Calculated properties

Task: estimate the HSE06+D3 result for C4H4Cl2HgN2O (space group P21/c).
Answer: unit cell dimension a 10.39 Å, lattice constant b 4.321 Å, unit-cell edge length c 17.18 Å, mass per unit volume 3.167 g cm⁻³, mean nearest-neighbour distance 1.384 Å and β (conventional cell) 90.41 °

Task: estimate the PBEsol result for HfWV2C4 (space group C2/m).
Answer: electronic DOS in a window of about ±0.2 eV centered on the Fermi energy 0.426 states/eV per atom, G_VRH 200.2 GPa, Hill-averaged Young's modulus 493.4 GPa, ν_VRH 0.232, polycrystalline longitudinal elastic wave velocity vl 7.330 km s⁻¹ and transverse wave speed cT in a polycrystalline solid 4.328 km s⁻¹